Computed values

Compound & Symmetry & Case & Functional & Remark & Result \\
\hline
Y₂PCl₃ & P4/mmm & Si substituting for P (Si_P), 1 out of 4 & GGA-PBEsol & - & substitution energy 1.88 eV \\
TiVFe2 & P4/mmm & (110) surface, 4.1 Å film & GGA-PBEsol & doubtful & mean NN distance 2.314 Å; shortest interatomic distance 2.270 Å \\
MgZnO2 & P3m1 & (11-20) surface, 6.5 Å film & GGA-PBE & - & electron affinity 3.13 eV \\
W₂MoS₆ & Cm & - & rev-vdW-DF2 & doubtful: it includes the strain energy of another functional's geometry & formation energy from the elements -1.03 eV per atom \\
YInN₂ & P4/mmm & (110) face, film thickness 4.8 Å & DFT-LDA & - & work function φ 3.93 eV \\
MgZnSe₂ & P3m1 & Al substituting for Zn (Al_Zn), 1 out of 9 & r²SCAN & - & lattice parameter a 4.130 Å; cell parameter along the c axis 6.712 Å; mean dopant–neighbour distance over the 4 closest atoms 2.469 Å; change in average atomic volume 1.070 % \\
Sb₄S₃Te₃ & Cm & sheet, layer count 1 & PBE+D3(BJ) & - & energy of cleavage 0.45 J/m² \\
MgIn₂Se₄ & R3̄m & sheet, 2-layer slab & rev-vdW-DF2 & - & electron affinity 5.04 eV \\